DFT results

anatase TiO2 co-doped with 1 Gd substituting for Ti and 1 interstitial H per 16 formula units (lowest-energy configuration found, zero stress, space group Pm, axes of the ideal anatase cell with a ≤ b) was studied in PBEsol on r2SCAN+rVV10 geometries (remark: not checked against measurements), where its average titanium Born charge along a equals 6.26 e, its average Born effective charge of Ti along the b axis equals 6.31 e, its average c-axis Born charge of titanium equals 5.56 e, its average gadolinium Born charge along a equals 4.00 e, its average Born effective charge of Gd along the b axis equals 4.56 e and its average c-axis Born charge of gadolinium equals 4.25 e.